Calculated properties

clean Pd(111) surface, surface Pd atom (bonded to 9 Pd, and to O of the adsorbate; level with the adsorbate-free surface's top heavy atom) beside intact adsorbed hexafluoroacetylacetone (enol), at a coverage of 0.95/nm² / PBEsol ΔSCF on r2SCAN+rVV10 geometries (remark: its lab check passed, but had no case like this) / binding energy of the Pd 3d5/2 photoemission line (zero at the Fermi level, calibrated using one measured line): 335.11 eV / palladium 3d5/2 core-electron binding energy shift (ΔCEBE) from the same level in the substrate: 0.02 eV